Computed values

Q: What does r2SCAN meta-GGA give for S substituting for B in Mn2B in I4/mcm (1 in 8)?
A: The density of states within about 0.4 eV of the Fermi level is 1.033 states/eV per atom.

Q: What does HSE06 hybrid DFT give for the La_Ca^{0} defect in CaLaZn in I4mm, no. 107 (calculated in a cell of 27 atoms)?
A: The density of states within about 0.4 eV of the Fermi level is 0.762 states/eV per atom.

Q: What does r2SCAN meta-GGA give for the K_Sr defect in Ca3LaSr2Te6 in C2/m, no. 12 (1 out of 6)?
A: The density of states within about 0.4 eV of the Fermi level is 0.235 states/eV per atom.

Q: What does DFT (PBEsol) give for CeGa2 in P6/mmm, no. 191?
A: The density of states within about 0.4 eV of the Fermi level is 3.211 states/eV per atom, the spin polarisation near the Fermi level is 42.56 % and the largest spin moment on one atom is 0.490 μB.

Task: estimate the DFT (PBEsol) result for Fe8Pd3V in Pmmm, no. 47 (remark: doubtful).
Answer: density of states within about 0.4 eV of the Fermi level 1.121 states/eV per atom, spin polarisation near the Fermi level -38.09 % and largest spin moment on one atom 2.683 μB

Q: What does r2SCAN+rVV10 give for the Co_Pd defect (site 1 of 2) in TiAl3-type InPd3 in I4/mmm, no. 139 (1 out of 24) (remark: doubtful: the cell isn't fully relaxed)?
A: The density of states within about 0.4 eV of the Fermi level is 0.418 states/eV per atom, the spin polarisation near the Fermi level is -8.66 %, the net spin moment of the cell is 2.474 μB and the largest spin moment on one atom is 2.274 μB.

Task: estimate the DFT (PBEsol) result for Tb2NiAs2 in P63/mmc.
Answer: density of states within about 0.4 eV of the Fermi level 2.616 states/eV per atom, spin polarisation near the Fermi level -88.54 % and largest spin moment on one atom 5.887 μB

Q: What does HSE06 hybrid DFT give for Al4HfTi in F-43m, no. 216?
A: The density of states within about 0.4 eV of the Fermi level is 0.252 states/eV per atom.

Q: What does r2SCAN meta-GGA give for IrScTi in P31m, no. 157?
A: The density of states within about 0.4 eV of the Fermi level is 0.990 states/eV per atom.

Task: estimate the DFT (PBEsol) result for Co2CuMnN in P2/m, no. 10.
Answer: density of states within about 0.4 eV of the Fermi level 0.948 states/eV per atom, spin polarisation near the Fermi level -20.38 % and largest spin moment on one atom 2.107 μB

Task: estimate the DFT (PBEsol) result for Ge2SiSn in P3m1, no. 156.
Answer: density of states within about 0.4 eV of the Fermi level 0.195 states/eV per atom

Task: estimate the r2SCAN+SOC result for the La_V defect (12-fold site) in Se4V5 in I4/m, no. 87 (1 out of 15).
Answer: density of states within about 0.4 eV of the Fermi level 0.821 states/eV per atom